{"formula": "TiAl3", "sg": "I4/mmm", "case": "He trapped at a vacancy of Ti, He next to 12 Al", "xc": "r2SCAN meta-GGA", "ħω_min of the three He normal modes (frozen host) [meV]": 52, "energy quantum of the second-highest of the three localised helium vibrations with the host held fixed [meV]": 55, "highest He vibrational frequency ħω in the rigid-lattice approximation [meV]": 55}